DFT results

At the r²SCAN+rVV10 level, a vacant O site near the amorphous Al2O3/monolayer MoS2 interface (1.5 Å into the a-Al2O3 from interface 1) (remark: one site in one model; shallow levels aren't counted; includes a wider rearrangement of the stack; a lower structure may be missing) shows an energetically favored charge state across the whole bandgap of monolayer (ML) MoS2 of 2 e.